Calculations on a Co(i) center in O2Zr in No. 29 with HSE06 hybrid DFT yield an E_ZPL (electron capture, initial charge +2) of 2.86 eV, a Franck–Condon relaxation energy on electron trapping by the +2 charge state of 1.24 eV, an average phonon energy ⟨ħω⟩ for electron trapping at a defect of charge +2 of 71 meV, a lower bound on the HR factor for electron capture at charge +2 of 17.6, a classical electron capture barrier for charge state +2 of 0.53 eV and a vertical emission energy for radiative electron capture by the +2 state of 1.62 eV.
Calculations on a Sn(Hf) center in monoclinic HfO2 with r²SCAN with HSE06 band edges (remark: further charges may be stable) yield a zero-phonon line (ZPL) for hole capture at q = -2 of 4.19 eV, a dFC (hole capture, initial charge state -2) of 0.98 eV, a mean phonon energy Eph for capture of a hole by the -2 charge state of 65 meV, a Huang–Rhys factor S (lower bound, hole capture, q = -2) of 15.2, a classical energy barrier for hole capture by multiphonon emission at charge -2 of 2.62 eV and a peak emission energy Eem for hole capture at charge -2 (if radiative) of 3.21 eV.
Calculations on the (100) surface of SnI2 in C2/m (ending in I over Sn, from the bulk band edges) with HSE06 hybrid DFT yield an electron affinity of 4.0 eV.
With r²SCAN+rVV10, we obtain for the (011) surface of RbCdBr3 in Pnma (ending in Br over Cd, from the bulk band edges) a VBM depth below vacuum of 7.0 eV.
With r²SCAN with HSE06 band edges, we obtain for interstitial H in Mg2(BO3)F in Pnma (in the growth that favours it most) an energy of formation for net charge +1 with the electron chemical potential at the VBM of -2.18 eV and an energy of formation for net charge -1 with the electron chemical potential at the VBM of 6.12 eV.
Calculations on the (010) surface of ZnAlON in Pca21 (ending in ZnO over AlN, from the bulk band edges) with r2SCAN meta-GGA yield an electron affinity of 3.2 eV.
With r²SCAN+rVV10, we obtain for the (011) surface of Pb6O4(BO3)(NO3) in Pmmn (ending in O over O) a vertical relaxation of surface oxygen (negative towards the centre of the slab) of -0.25 Å.
Calculations on the Co (110) surface in No. 225 (outermost layer Co, subsurface Co) with r2SCAN meta-GGA yield a specific surface energy of 2.8 J/m^2. As measured, Co (Fm-3m) has a mean surface energy of 2.282 J/m² (high temperature, near melting point).